DFT results

CaNi2P4 (No. 70), (010)-oriented surface, 11.5 Å thick film; WC; electronic density of states near the Fermi level (within about 0.2 eV): 0.421 states/eV per atom
HfZr4Zn (No. 123); r2SCAN meta-GGA; electronic density of states near the Fermi level (within about 0.2 eV): 1.235 states/eV per atom